DFT results

compound; method; remark; segregation energy from its most stable site in bulk Mo (negative if bound) [eV]
Ta diffusion along the Σ3(112)[1-10] symmetric tilt GB in bcc Mo; PBEsol; the same calculation in r2SCAN missed its lab check; 0.04